First-principles data

Within r2SCAN, Dy3FeGaSe7 in No. 173 is found to have a basal-plane hole effective mass of 5.3 mₑ and a c-axis hole mass mh,c of 1.9 mₑ.